Crystal, Space group, Theory, Result
La2CrO2Se2, P-1, r2SCAN, average volume per atom 20.2 Å³ per atom
CsRb2CaBr5, Immm, r²SCAN+rVV10 shifted to the HSE06 gap, long-wavelength index of refraction 1.65; electronic part of the relative permittivity (εel) 2.72; refractive index at a wavelength of 589 nm 1.68; zero-frequency electronic birefringence Δn(0) 0.011; Δn at 589 nm 0.013; V-number 36